Calculations on a thin film exposing the (112̄0) face of ordered Cs₀.₈K₀.₂H (thickness t ≈ 9 Å (ordered-cell indices), Tl substitution at the outermost Cs sites) with HSE06 hybrid DFT yield a calculated VBM–CBM gap of 2.47 eV.
Calculations on the (101) surface of CsRh2As2 (I4/mmm) (7.7 Å film) with TM yield a calculated VBM–CBM gap of 0.00 eV.
Calculations on SrAu₆Si (R3̄m) with HSE06 hybrid DFT yield a calculated VBM–CBM gap of 0.00 eV.
Calculations on a (110) slab of ordered CoGa₀.₇₅Al₀.₂₅ (P4/mmm) (thickness t = 8.0 Å) with r2SCAN meta-GGA yield a calculated VBM–CBM gap of 0.00 eV.